Crystal; Symmetry; System; Functional; Remark; Result
TiO2; P3221; +2.4% biaxial strain in the (0001) plane; PBE; -; "elastic strain energy 4.996 meV/atom; avg. in-plane stress (+ = tension) 1.689 GPa"
C40 vanadium disilicide; No. 181; ε_[11-20] = -2.4%, uniaxial; r2SCAN; doubtful; elastic strain energy 9.336 meV/atom